Computed values

Crystal, Symmetry, System, Theory, Remark, Enthalpy of dissolution per solute atom at saturation [eV], ΔV [Å³ per solute atom]
NiAs-type scandium monotelluride, -, dilute limit of Zn doping, r2SCAN+rVV10, it replaces Te, 0.66, -4.3
Y₃Ag₂Al₇, R3̄m, dilute limit of Nb doping, DFT-r2SCAN, it replaces Y, 0.96, -15.3